First-principles data

According to LDA, SnZn2SiAs3P [P1] (remark: doubtful: it includes the strain energy of another functional's geometry) has an E_mix (ref. Zn2SnSiAs4 and Zn2SnSiP4, both I-4) of 3.414 meV atom⁻¹.